First-principles data

Q: What does r2SCAN give for Ca1 La2 Ru1 in Pnma?
A: The formation energy per atom is -0.20 eV per atom.

Q: What does r2SCAN give for Mg7 Ni2 O10 in P4/mmm?
A: The formation energy per atom is -2.39 eV per atom.

Task: estimate the r²SCAN+U result for MnNpF6 in I4/m.
Answer: formation energy per atom -3.59 eV per atom

Q: What does r²SCAN+rVV10 give for Cs3Sb2I3Br6 in P3m1?
A: The formation energy per atom is -1.24 eV per atom.